{"compound": "La₃RhAl₃Ge₂", "space_group": "P6̄2m", "method": "PET-OMat-S (machine-learned potential)", "mean atomic volume [Å3/atom]": 22.7}
{"compound": "BaSrPt2Al3", "space_group": "Cm", "method": "DFT-HSE06", "density of states within about 0.4 eV of the Fermi energy [states/eV per atom]": 0.375, "Hill-averaged shear modulus GH [GPa]": 34.47, "isotropic Young's modulus in the Voigt–Reuss–Hill (VRH) scheme [GPa]": 88.55, "highest Gamma-point phonon wavenumber of the calculated cell [cm-1]": 328.7, "excess enthalpy over a mechanical mixture of C2/m Sr₂Pt₂Al₃ and C2/m Ba₂Pt₂Al₃ [meV atom⁻¹]": 10.99, "ν (Hill average)": 0.284}
{"compound": "KIrS₂", "space_group": "R3̄m", "system": "(112̄0) surface, 9.3 Å thin film", "method": "DFT-r2SCAN", "EA [eV]": 3.07}
{"compound": "Pd₇Cu₃", "space_group": "C2/m", "system": "neutral interstitial H atom, cell size N_atoms = 30", "method": "DFT-r2SCAN", "density of states within about 0.4 eV of the Fermi energy [states/eV per atom]": 0.920}
{"compound": "ScTlGeBr₆", "space_group": "P312", "system": "(112̄0) surface, 7.0 Å thin film", "method": "HISS+SOC", "EA [eV]": 3.33}
{"compound": "Pt₂Cu₃", "space_group": "P4₂/m", "system": "neutral Cu vacancy (next to 6 Cu and 6 Pt), 40-site supercell, μ_Cu at the Cu-rich limit", "method": "r²SCAN+SOC", "remark": "doubtful: it includes the strain energy of another functional's geometry", "E_f [eV]": 1.47}
{"compound": "Mg₂Pb₂S₃Se", "space_group": "Pm", "system": "Cl substitutional on S (site 3 of 3), 1 in every 12 substituted", "method": "DFT-HSE06", "remark": "doubtful: it includes the strain energy of another functional's geometry", "substitutional energy [eV]": 0.50}
{"compound": "Sr2Ag2PBi", "space_group": "P3m1", "system": "(11-20) surface, 4.6 Å film", "method": "HISS", "remark": "doubtful: it includes the strain energy of another functional's geometry", "γ_surf [J/m²]": 0.57}
{"compound": "Cu₄GaP₁₀", "space_group": "R3m", "method": "DFT-PBEsol", "density of states within about 0.4 eV of the Fermi energy [states/eV per atom]": 0.313}
{"compound": "CaScBi₂", "space_group": "R3̄m", "system": "(112̄0) surface, 12.7 Å thin film", "method": "WC", "vacuum work function [eV]": 4.08}
{"compound": "LiAlSi₂O₆", "space_group": "C222", "system": "Hg substitutional on Al, 1 in every 4 substituted", "method": "DFT-r2SCAN", "substitutional energy [eV]": 9.99}
{"compound": "SnCd₃TeSe₃", "space_group": "Fmm2", "method": "BEEF-vdW", "mean atomic volume [Å3/atom]": 26.7}
{"compound": "Ag₃In", "space_group": "Pmmn", "system": "(001) surface, 10.2 Å thin film", "method": "DFT-PBEsol", "density of states within about 0.2 eV of the Fermi energy [states/eV per atom]": 0.299}
{"compound": "Mg₂HfTiP₂N₂", "space_group": "P1̄", "method": "DFT-r2SCAN", "density ρ [g/cm3]": 5.112, "mean NN distance [Å]": 2.303, "average distance from N to its 6 nearest neighbors [Å]": 2.482, "average distance from P to its 6 nearest neighbors [Å]": 2.459}
{"compound": "Rb₂GeCl₄Br₂", "space_group": "I4/mmm", "system": "Se substitutional on Cl, 1 in every 16 substituted", "method": "r²SCAN+rVV10", "total magnetic moment per cell [μB]": 1, "largest single-site spin moment (m_max) [μB]": 0.513}
{"compound": "Cu₂CdSnSTe₃", "space_group": "Cm", "system": "Se substitutional on Te (site 2 of 2), 1 in every 12 substituted", "method": "DFT-HSE06", "substitutional energy [eV]": -0.29}